Calculated properties

CuIr2Ta (P4/mmm), molybdenum dopant on a tantalum site (Mo_{Ta}), substituted fraction x = 1/8
functional: DFT (LDA)
remark: doubtful: it includes the strain energy of another functional's geometry
substitution energy: 2.12 eV

chalcopyrite InAgTe2, phosphorus dopant on a tellurium site (P_{Te}), substituted fraction x = 1/16
functional: DFT (r2SCAN)
substitution energy: 1.17 eV

SnNbS2Se2 (P-3m1), antimony dopant on a tin site (Sb_{Sn}), substituted fraction x = 1/4
functional: SCAN+rVV10
remark: doubtful: it includes the strain energy of another functional's geometry
substitution energy: 1.19 eV

MgHg2SSe2 (Cmc21), Bi substituting for Hg, 1 in 12
functional: MACE-MPA-0+D3(BJ) (machine-learned potential)
substitution energy: 0.33 eV

Bi2Sr2O7 (Imma), barium dopant on a strontium site (Ba_{Sr}) (site 1 of 2), substituted fraction x = 1/8
functional: PET-OMat-S (machine-learned potential)
substitution energy: 0.55 eV

Al2Ni2PtCo (P4mm), zinc dopant on a cobalt site (Zn_{Co}), substituted fraction x = 1/4
functional: DFT (r2SCAN)
substitution energy: -0.02 eV

AuPt12Mg3 (P4/mmm), zinc dopant on a magnesium site (Zn_{Mg}) (site 1 of 2), substituted fraction x = 1/6
functional: MACE-MPA-0 (machine-learned potential)
substitution energy: 1.10 eV

GaV3O8 (P1), selenium dopant on an oxygen site (Se_{O}) (site 6 of 8), substituted fraction x = 1/24
functional: rMS-RPBEl
remark: doubtful: it includes the strain energy of another functional's geometry
substitution energy: 4.53 eV